SiClF3 (Cmc21), (131) surface by r2SCAN+rVV10 => specific surface energy 0.11 J/m2
Ruddlesden–Popper Sr3V2O7 by r2SCAN+U => volumetric strain ΔV/V0 due to filling with Li 17.9 %, average open-circuit voltage (OCV) for Li insertion 0.46 V, energy above competing phases after full Li insertion 103 meV/atom, number of Li atoms inserted per formula unit 2, average binding energy per Li atom in the voids 0.46 eV
orthorhombic ThMoC2 (Pnma, orthorhombic) by r²SCAN => formation energy -0.34 eV/atom
monoclinic Zr4Zn2O(31-1) surface (C2/m, monoclinic) by r²SCAN => work function Φ 3.82 eV